DFT results

DFT (PBE) run on CrTiHfN3 (I4mm), +6.75% shear deformation between [110] and [001] finished: density of states within about 0.2 eV of the Fermi level = 0.347 states/eV per atom, spin polarisation near the Fermi level = -10.66 %, largest spin moment on one atom = 2.081 μB, energy relative to the unstrained cell = 18.28 meV/atom, shear stress = 8.555 GPa